DFT results

- amorphous SiO2 with 4.1 OH per nm², etch step (*O)SiF3 + HCl(g) → *OH + SiClF3(g) (HCl breaking the last Si-O back bond; once the site has reacted with 2 HF), at a site where one Si atom starts bonded to F at 1.57, F at 1.57, F at 1.57, O at 1.59 Å, 1.45 nm² cell: r²SCAN+rVV10 (remark: one patch of a glass that a learned potential made; one site of one small amorphous model; the surface is metastable, as it has a lower form) length of the new O-H bond in the product 0.96 Å